unmodified ZrO2(-111) in the monoclinic phase, ordered monolayer of the alcohol C8H18O (R-OH → RO* + H*, R = octyl, H* on a surface anion), 4.51 molecules/nm², 2 per cell
functional: rev-vdW-DF2
remark: this kind of calculation missed its lab check; such tilts were far too large; protons moved, so the layer isn't quite the equation's product
mean θ_tilt (tail axis to surface normal): 41.5 °